crystal; space group; method; result; lab value
Li2LaScTe4; P2/m; PET-OMat-S (machine-learned potential); volume per atom 29.0 Å^3/atom; -
cadmium thiogallate; P-42m; DFT (PBEsol); εs 9.5; CdGa2S4 (I-4): static permittivity = 12.3 (in the basal plane, 300 K)